Calculated properties

compound & theory & remark & result \\
\hline
Hf-doped stepped Rh(211) (one dopant atom on the Rh site 4.5 Å below the surface) & rev-vdW-DF2 & this method missed its lab check on pure metals & substitution energy (Hf taken from solid Hf, Rh returned to solid Rh) -2.25 eV \\
substitutional Pd at the Mo site 5.0 Å below the Si-terminated (112) surface of tetragonal MoSi$_2$ & r2SCAN+rVV10 on rescaled rev-vdW-DF2 geometries & the same calculation in rev-vdW-DF2 missed its lab check on pure metals & substitution energy (Pd taken from solid Pd, Mo returned to solid Mo) 1.99 eV \\